DFT results

| Compound | Space group | Theory | Remark | E_form [eV per atom] |
|---|---|---|---|---|
| Zn3Si | Pmmm | DFT (PBEsol) | - | 0.15 |
| Zr3Te | P4/mmm | hybrid DFT (HSE06) | doubtful: it includes the strain energy of another functional's geometry | 0.25 |